DFT results

According to PET-OMat-S (machine-learned potential), a neutral missing Hf atom (V_Hf) (site 1 of 3) in monoclinic Ti₂Hf₅C₇ (space group C2/m) (42-atom cell, μi = μi(pure element)) has a defect formation energy of 8.98 eV.